At the r2SCAN meta-GGA level, Mg₂TaN₃ [Cmc2₁] shows a volume of 13 Å³/atom.